Calculated properties

r2SCAN molecular dynamics run on reconstructed variant of F-bearing amorphous SiO₂, one impact of a neutral 50 eV Ar atom, incident at 30° from the normal, on a line that passes 1.22 Å from F at the top and 0.88 Å from O 3.1 Å below the top, slab at 0 K, depths below the host's highest atom, negative above it (remark: one trajectory, not a mean; a learned potential made the glass) finished: slab kinetic energy at 0.8 fs = 0.00 eV, slab kinetic energy at 5 fs = 0.00 eV, slab kinetic energy at 9.2 fs = 0.02 eV, slab kinetic energy at 13.5 fs = 0.62 eV, slab kinetic energy at 18.2 fs = 3.97 eV, slab kinetic energy at 23 fs = 5.79 eV
r2SCAN molecular dynamics run on β-phase Si₃N₄(0001), clean and reconstructed, one impact of a neutral 25 eV Ar atom, normal incidence (polar angle 0°), impact parameter 0.1 Å to the highest atom (N), 0.10 Å to top N and 1.47 Å to Si 0.6 Å below the top, slab temperature 0 K, depths below the host's topmost atom, negative above (remark: one trajectory, not a mean) finished: slab kinetic energy at 359.7 fs = 2.78 eV, slab kinetic energy at 526.2 fs = 3.37 eV